Calculated properties

V₂SiMoC₄ (P3m1) by PBEsol => lowest optical phonon at the zone centre (negative if imaginary) 83.19 cm⁻¹
MoNi₂ (Fd3̄m) by vdW-DF => Poisson's ratio (Hill average) 0.301, longitudinal speed of sound in a polycrystal 5.956 km/s, transverse speed of sound in a polycrystal 3.177 km/s, elastic Debye temperature 452.8 K
InAl₂P₂Bi (Cm) by r2SCAN => theoretical band gap 0.90 eV
MgAgAs-type LuNiSb by PET-OMAD-S (machine-learned potential) => shear modulus (Hill average) 54.23 GPa, Young's modulus (Hill average) 139.2 GPa, elastic constant C11 205.4 GPa, elastic constant C12 57.98 GPa, elastic constant C44 44.07 GPa, Poisson's ratio (Hill average) 0.283